tungsten molybdenum nitride (WMoN) in Imma, (110)-oriented surface, film thickness 6.0 Å / DFT (PBE) / nearest-neighbor distance averaged over all atoms: 2.011 Å / film thickness measured between the outermost atomic centers: 4.932 Å / minimum nearest-neighbour distance: 1.922 Å
corundum-type dititanium trioxide(0001) surface in R-3c, film thickness 9.3 Å / DFT (PBE) / nearest-neighbor distance averaged over all atoms: 1.946 Å / film thickness measured between the outermost atomic centers: 8.002 Å / minimum nearest-neighbour distance: 1.833 Å
ordered Zr0.5Ti0.5Si2(010) surface in Amm2, film thickness 3.6 Å / DFT (PBEsol) / nearest-neighbor distance averaged over all atoms: 2.436 Å / film thickness measured between the outermost atomic centers: 2.765 Å / minimum nearest-neighbour distance: 2.362 Å
TiNiSi2, (001) film, about 10 Å thick (on the ordered crystal's own axes), with Zr for the outermost Ti / DFT (PBEsol) / nearest-neighbor distance averaged over all atoms: 2.349 Å / height difference Δz between the highest and lowest atoms: 8.190 Å / distance from a substituted site to the nearest host atom in the film: 2.592 Å
S1 Se5 W3, nanosheet / DFT (PBEsol) / nearest-neighbor distance averaged over all atoms: 2.468 Å / height difference Δz between the highest and lowest atoms: 3.398 Å / unit-cell parameter a: 5.629 Å / Se–neighbour distance averaged over the 3 closest atoms: 2.526 Å / S–neighbour distance averaged over the 3 closest atoms: 2.395 Å
intermetallic IrGa3(100) surface in P42/mnm, film thickness 6.5 Å / DFT (PBEsol) / nearest-neighbor distance averaged over all atoms: 2.434 Å / film thickness measured between the outermost atomic centers: 4.583 Å / minimum nearest-neighbour distance: 2.308 Å
Fe, (001) film, about 8 Å thick, with Co for the outermost Fe / DFT (PBEsol) (remark: doubtful: the cells may be in different spin or electronic states, so their differences needn't come from the stated change) / nearest-neighbor distance averaged over all atoms: 2.406 Å / height difference Δz between the highest and lowest atoms: 7.642 Å / distance from a substituted site to the nearest host atom in the film: 2.523 Å
tetradymite-type Bi2Te2Se, nanosheet, 3-layer slab / r2SCAN+D3(BJ) / nearest-neighbor distance averaged over all atoms: 3.051 Å / height difference Δz between the highest and lowest atoms: 27.83 Å / mean interlayer spacing ⟨d⟩: 10.30 Å
ordered Cd0.5Hg0.5Te(11-20) surface in P3m1, film thickness 9.2 Å / DFT (r2SCAN) / nearest-neighbor distance averaged over all atoms: 2.787 Å / film thickness measured between the outermost atomic centers: 7.389 Å / minimum nearest-neighbour distance: 2.763 Å
Hf3ZrSe8 in P2/m, sheet, 2 layers / PBE+D3(BJ) / nearest-neighbor distance averaged over all atoms: 2.669 Å / height difference Δz between the highest and lowest atoms: 9.268 Å / mean interlayer spacing ⟨d⟩: 6.091 Å
α-platinic oxide in P-3m1, nanosheet, 1-layer / PBE+D3(BJ) / nearest-neighbor distance averaged over all atoms: 2.047 Å / height difference Δz between the highest and lowest atoms: 1.904 Å / unit-cell parameter a: 3.139 Å
beta-gallium sesquioxide(100) surface in C2/m, film thickness 17.9 Å / DFT (PBEsol) / nearest-neighbor distance averaged over all atoms: 1.865 Å / film thickness measured between the outermost atomic centers: 16.00 Å / minimum nearest-neighbour distance: 1.827 Å